{"formula": "Pt7Ag4", "sg": "C2/m", "case": "(001) surface, 6.7 Å film", "xc": "r2SCAN meta-GGA", "mean nearest-neighbour (NN) spacing [Å]": 2.671, "slab thickness d between the centres of the outermost atoms [Å]": 5.851, "shortest interatomic distance [Å]": 2.626}
{"formula": "PtTe", "sg": "P6_3/mmc, #194", "case": "(10-10) surface plane, 11.0 Å film", "xc": "r2SCAN meta-GGA", "mean nearest-neighbour (NN) spacing [Å]": 2.775, "slab thickness d between the centres of the outermost atoms [Å]": 9.617, "shortest interatomic distance [Å]": 2.757}
{"formula": "CeRuAsO", "sg": "P4/nmm, #129", "case": "(100) surface plane, 4.1 Å film", "xc": "DFT (PBEsol)", "mean nearest-neighbour (NN) spacing [Å]": 2.272, "slab thickness d between the centres of the outermost atoms [Å]": 2.931, "shortest interatomic distance [Å]": 2.194}
{"formula": "Bi2O3", "sg": "Pbcn", "case": "(010) surface, 5.2 Å film", "xc": "HSE06 hybrid DFT", "mean nearest-neighbour (NN) spacing [Å]": 2.089, "slab thickness d between the centres of the outermost atoms [Å]": 4.874, "shortest interatomic distance [Å]": 2.052}
{"formula": "Ca2CdI6", "sg": "C2/m, #12", "case": "2D form, 2 layers", "xc": "HSE06+D3", "mean nearest-neighbour (NN) spacing [Å]": 3.073, "vertical distance between the top and bottom atoms [Å]": 10.78, "mean interlayer spacing ⟨d⟩ [Å]": 7.194}
{"formula": "In2GaAs2Sb", "sg": "I-4m2, #119", "case": "(100) surface plane, 8.6 Å film", "xc": "r2SCAN meta-GGA", "mean nearest-neighbour (NN) spacing [Å]": 2.582, "slab thickness d between the centres of the outermost atoms [Å]": 7.185, "shortest interatomic distance [Å]": 2.436}
{"formula": "Fr2ThI6", "sg": "P-3m1, #164", "case": "(10-10) surface plane, 14.5 Å film", "xc": "HSE06 hybrid DFT", "mean nearest-neighbour (NN) spacing [Å]": 3.288, "slab thickness d between the centres of the outermost atoms [Å]": 12.51, "shortest interatomic distance [Å]": 3.037}
{"formula": "BaIrGaO6", "sg": "P312, #149", "case": "(11-20) surface plane, 7.8 Å film", "xc": "r2SCAN meta-GGA", "mean nearest-neighbour (NN) spacing [Å]": 1.904, "slab thickness d between the centres of the outermost atoms [Å]": 8.067, "shortest interatomic distance [Å]": 1.687}
{"formula": "Nb2WTiO8", "sg": "Cmmm, #65", "case": "(010) surface plane, 3.4 Å film", "xc": "r2SCAN meta-GGA", "mean nearest-neighbour (NN) spacing [Å]": 1.933, "slab thickness d between the centres of the outermost atoms [Å]": 2.554, "shortest interatomic distance [Å]": 1.922}
{"formula": "Ba2Sr2Zn", "case": "film with its surfaces parallel to the (001) planes, about 13 Å thick (on the ordered crystal's own axes), with La for the outermost Sr", "xc": "DFT (PBEsol)", "mean nearest-neighbour (NN) spacing [Å]": 3.591, "vertical distance between the top and bottom atoms [Å]": 8.695, "nearest-neighbour separation between a substitutional atom and the host film [Å]": 3.829}
{"formula": "BaSrRu2O6", "sg": "I-42m", "case": "(100) surface, 8.3 Å film", "xc": "r2SCAN meta-GGA", "mean nearest-neighbour (NN) spacing [Å]": 2.063, "slab thickness d between the centres of the outermost atoms [Å]": 7.763, "shortest interatomic distance [Å]": 1.833}
{"formula": "AgCd", "sg": "Pm-3m, #221", "case": "(110) surface plane, 9.4 Å film", "xc": "r2SCAN meta-GGA", "mean nearest-neighbour (NN) spacing [Å]": 2.913, "slab thickness d between the centres of the outermost atoms [Å]": 7.572, "shortest interatomic distance [Å]": 2.906}